Computed values

* La5In3 (P63/mcm): PBE theoretical density 6.310 g/cm3, mean nearest-neighbor separation 3.357 Å, cell parameter a 9.647 Å, cell parameter along the c axis 6.785 Å, average In-site bond length (11 nearest neighbors) 3.555 Å
* ordered CuIn0.5Ga0.5O2 (P-3m1): SevenNet-l3i5 (machine-learned potential) (remark: without LO-TO splitting) highest Γ-point phonon frequency 692 cm^-1